Simulation summary

Compound & Symmetry & Theory & Result \\
\hline
orthorhombic CsRbAsP2 & Fmmm, no. 69 & r2SCAN, averaged at 300 K & ⟨m$_h$*⟩ 0.836 m_e \\
RhRuZr$_2$ & Fm$\bar{3}$m & PBEsol & logarithmically averaged phonon energy ħω_log 13.3 meV; intrinsic London penetration depth 49 nm; intrinsic coherence length ξ$_0$ 148 nm; relative spread of the superconducting gap Δ$_k$ across the Fermi surface 79 %; λ × mean-squared phonon energy 144 meV² \\
AgF$_5$Ti & Immm & HSE06 & computed E$_g$^dir 3.45 eV \\
CsF$_4$Tl$_3$ & R3m & r²SCAN & ΔE$_f$ -2.11 eV atom⁻¹ \\